First-principles data

Compound & Symmetry & System & Functional & Remark & Substitution energy E$_{sub}$ [eV] \\
\hline
Mg$_2$Cd$_4$Se$_5$Te & P1 & iodine incorporated on the selenium sublattice (site 5 of 5), 1 of 20 replaced & r2SCAN+D3(BJ)-ATM & doubtful: it includes the strain energy of another functional's geometry & 1.18 \\
Rh$_7$Ga & Fm-3m & indium incorporated on the gallium sublattice, 1 of 4 replaced & DFT-PBEsol & - & 0.75 \\